First-principles data

| Crystal | Case | Functional | Remark | ΔBE(Ta 4f7/2) vs. the substrate peak [eV] |
|---|---|---|---|---|
| structurally distorted (100)-oriented cubic TaN with a bare surface | surface Ta atom (bonded to 5 N, and to I of the adsorbate; 0.6 Å below the adsorbate-free surface's top heavy atom; one of 2 alike) beside intact adsorbed SiH2I2, surface concentration Γ = 0.65 nm⁻² | RPBE ΔSCF on r2SCAN+rVV10 geometries | its lab check passed, but had no case like this; the thin slab distorts; the surface is metastable, as it has a lower form; the slab is probably too thin, so it may be 0.4 eV off; at best metastable, as a reacted form is lower | -0.18 |